r²SCAN+rVV10 run on orthorhombic Ba2BiInS5 [Cmc2_1, orthorhombic], small electron polaron (remark: no self-trapped carrier was found) finished: polaron stabilization energy = 0.00 eV
DFT-HSE06 run on Cu2ZnSn0.25Ge0.75S4 [I-4, tetragonal], random substitutional alloy finished: Ec(k) − E_VBM at zone-boundary k = (0.5, 0.5, 0) = 1.95 eV
DFT-HSE06 run on (101) tetragonal Ca2MnO4 surface [I4/mmm, tetragonal], terminated by O over Ca, from the bulk band edges finished: valence band maximum below the vacuum level = 5.95 eV
r²SCAN with HSE06 band edges run on K2ZrSi3O9 [P63/m], P on Si's site, in the growth that favours it most (remark: further charges may be stable) finished: charge-state +1 formation energy (EF at the VB maximum) = -3.54 eV, charge-state 0 formation energy (EF at the VB maximum) = 1.69 eV, charge-state -1 formation energy (EF at the VB maximum) = 7.09 eV
r²SCAN+rVV10 with HSE06 band edges run on zinc blende MgSe, O_{Se} center finished: unpaired electron count at charge +1 = 1, unpaired electron count at charge 0 = 0.00
DFT-r2SCAN run on (001) tetragonal ordered CuGa0.5Al1.5 surface [P-4m2, tetragonal], terminated by GaAl over Cu and, on the other side, terminated by Cu over 2 Al finished: mean specific surface energy = 1.62 J m⁻², tensile surface stress averaged over both faces and all in-plane directions = 0.6 N/m
DFT-HSE06 run on (010) orthorhombic SeO2 surface [P2_12_12_1, orthorhombic], terminated by Se over O, from the bulk band edges finished: CBM depth below vacuum = 2.77 eV
DFT-r2SCAN run on (001) tetragonal La2Ir3PtAl4 surface [P-4m2, tetragonal], terminated by La over Ir finished: work function Φ = 2.30 eV
DFT-r2SCAN run on (10-10) hexagonal YMgZn surface [P-62m, hexagonal], terminated by Y over Zn finished: work function Φ = 3.12 eV
r²SCAN with HSE06 band edges run on cubic RhSbSe [P2_13, cubic], Va_{Se} center finished: trap level Et − Ev (2+/+) = 0.34 eV, trap depth Ec − Et (2+/+) = 0.85 eV, trap level Et − Ev (+/0) = 0.40 eV, trap depth Ec − Et (+/0) = 0.79 eV
DFT-r2SCAN run on (001) alpha-Y2Si2O7 surface, terminated by O over O, O and Si, from the bulk band edges finished: CBM depth below vacuum = 1.79 eV
DFT-r2SCAN run on (010) perovskite SrIrO3 surface, terminated by a half layer of Ir over O finished: out-of-plane displacement of outer iridium atoms (positive away from the slab centre) = -0.26 Å
r²SCAN+rVV10 with HSE06 band edges run on Sr2ZnSbP [P21/m] finished: p-type Fermi-level pinning energy relative to the valence band maximum = -0.17 eV, EC − EF at the n-type dopability limit = -0.23 eV
DFT-r2SCAN run on tetragonal BaCr2As2 [I4/mmm, tetragonal], Va_{Cr}^{0} center, μ_Cr at the Cr-rich limit finished: ΔEf = 1.23 eV
r²SCAN with HSE06 band edges run on fluorite CaF2, Va_{F} center finished: no-phonon line energy for hole trapping by the defect in charge state 0 = 7.44 eV, relaxation energy E_rel (hole capture, initial charge 0) = 1.86 eV, mean phonon energy ħω for hole capture at q = 0 = 38 meV, lower-bound Huang-Rhys factor for capture of a hole by the defect with charge 0 = 48.4, classical barrier for nonradiative hole capture in charge state 0 = 4.18 eV, luminescence peak if a centre of charge 0 captures a hole radiatively = 5.58 eV
DFT-HSE06 run on wurtzite AlN, Ga_{Al}-Ga_{Al} complex finished: M_tot (q = 0) = 0 μB
r²SCAN with HSE06 band edges run on tetragonal Na2HgO2 [I4/mmm, tetragonal], N_{O} center, in the growth regime where the defect forms most readily finished: defect formation energy with EF halfway between the VBM and CBM = 3.42 eV
r²SCAN+rVV10 with HSE06 band edges run on orthorhombic ordered Hg0.5Cd0.5Te [Pmn2_1, orthorhombic], Va_{Te} center, Wyckoff position 2a at (0, 0.08, 0.37), chemical potentials most favourable to the defect (remark: further charges may be stable) finished: charge-state +2 formation energy (EF at the VB maximum) = 0.73 eV, charge-state 0 formation energy (EF at the VB maximum) = 1.18 eV
r²SCAN+rVV10 with HSE06 band edges run on monoclinic ordered Mg0.5Zn0.5Se [Cm, monoclinic], Li_{Zn} center, on the 2a site, fractional coordinates 0.75, 0, 0.25 (remark: further charges may be stable) finished: trap level Et − Ev (0/-) = 0.66 eV, trap depth Ec − Et (0/-) = 2.33 eV
DFT-r2SCAN run on (101) tetragonal Ag3Sn surface [I4/mmm, tetragonal], terminated by a half layer of Sn over Ag finished: out-of-plane displacement of outer tin atoms (positive away from the slab centre) = -0.26 Å
r²SCAN+rVV10 run on (001) monoclinic Cu(NH3)2Br surface [C2/c, monoclinic], terminated by H over a half layer of Cu and NH finished: E_surf = 0.34 J m⁻²
DFT-r2SCAN run on monoclinic CuCdGaS3 [Cm, monoclinic], self-trapped hole (STH) (remark: no self-trapped carrier was found) finished: polaron stabilization energy = 0.00 eV
DFT-r2SCAN run on (10-11) hexagonal YPd2Ga3 surface [P6/mmm, hexagonal], terminated by a half layer of Pd over Ga finished: work function Φ = 4.51 eV
r²SCAN+rVV10 run on (01-1) triclinic CuSeO4·5H2O surface [P-1, triclinic], terminated by O (out of O2H) over H, OH, OH (out of O2H) and OH, from the bulk band edges finished: valence band maximum below the vacuum level = 6.60 eV